DFT results

Calculations on subsurface interstitial Cl under the Al-terminated NiAl(100) surface (1.5 Cl atoms/nm², most stable site 2.15 to 4.3 Å deep) with RPBE on rescaled rev-vdW-DF2 geometries (remark: the same calculation in rev-vdW-DF2 missed its lab check on pure metals; a host atom moved far off its site; metastable, as a structure with a displaced host atom lies over 1 eV lower) yield an energy relative to adsorbed Cl of 7.38 eV.